Calculated properties

formula & symmetry & system & functional & result \\
\hline
Bi$_{2}$NiTe$_{4}$ & - & 2D form & HSE06 & calculated E$_{gap}$ 0.00 eV \\
Fe$_{4}$Zr$_{3}$Sb$_{2}$ & P$\bar{6}$2m & +4.5% uniaxial strain along [11-20], other dimensions held & PBE & total energy per atom referenced to zero strain 19.54 meV/atom; longitudinal stress in uniaxial tension (+) or compression (−) 7.527 GPa \\